Simulation summary

With PBE, we obtain for ScAlGa2S6 (#146) (remark: doubtful) a mean nearest-neighbour (NN) spacing of 2.406 Å. Calculations on tetragonal HfGeSi$_{2}$O$_{8}$ (I-4m2, No. 119) with PBEsol yield a m$_{e}$* of 0.37 m_0. Calculations on the (100) surface of PdSn (Pnma) (12.3 Å film) with PET-OMat-S (machine-learned potential) yield a surface energy γ of 1.02 J/m^2. With PBEsol, we obtain for the (10-10) facet of hexagonal germanium telluride (P6$_{3}$/mmc, No. 194) (d$_{slab}$ = 7.4 Å) a surface energy γ of 0.30 J/m^2. With LDA, we obtain for the (11-20) facet of trigonal Pd$_{2}$Ir$_{2}$GeSi (P3m1, No. 156) (d$_{slab}$ = 4.1 Å) a computed band gap of 0.00 eV. Calculations on monoclinic AlGa$_{2}$InSbAs$_{3}$ (Cm, No. 8) with PBE yield a Hill-averaged shear modulus G$_{H}$ of 32.42 GPa, a Hill Young's modulus E$_{H}$ of 80.72 GPa, an ω$_{max}$(Γ) of the simulation cell of 332.2 1/cm, a mixing energy relative to InGa$_{2}$AlSb$_{4}$ and InGa$_{2}$AlAs$_{4}$ in the Cm structure of 5.735 meV per atom, a Poisson's ratio (Voigt–Reuss–Hill average) of 0.245 and a Vickers hardness predicted by an empirical model of 4.895 GPa. With PBE, we obtain for the (110) facet of palladium (d$_{slab}$ = 7.0 Å) a mean nearest-neighbour (NN) spacing of 2.706 Å, a geometric slab thickness excluding atomic radii of 5.393 Å and a minimum interatomic distance of 2.696 Å. Calculations on neutral O in an interstitial position (O$_{i}$) in tetragonal LiKTe (P4/nmm, No. 129) (24-atom simulation cell, -1% equibiaxial strain parallel to (001)) with PBE yield a largest displacement of a host atom of 0.372 Å.